Simulation summary

| Formula | Space group | Method | Cell volume per atom [A^3/atom] |
|---|---|---|---|
| lithium strontium orthosilicate | I-42m | PBEsol | 11.1 |